[HSE] TiRuO4 in Cmmm, (010) surface, 13.2 Å film: largest spin moment on one atom = 1.151 μB
[GGA-PBEsol] DyTaO4 in P2/c (remark: not the ground state): largest spin moment on one atom = 4.853 μB